Computed values

At the DFT (r2SCAN) level, O-vacancy defect in a-InGaZnO4 cooled at 3 K ps⁻¹ (168-atom cell, configuration 1) (remark: a learned potential made the glass; not checked against measurements; the RPA puts such levels lower in energy; corrected for the glass's own relaxation) shows a defect level +2/0 below EC (positive = below the CBM), with each charge state at its minimum-energy site of -0.48 eV.